Computed values

With r²SCAN, we obtain for RbLiS (P4/nmm) a formation energy of -1.39 eV/atom.
Calculations on Ba2IrO5 (Pnma) with r2SCAN+rVV10 yield a formation energy of -2.13 eV/atom.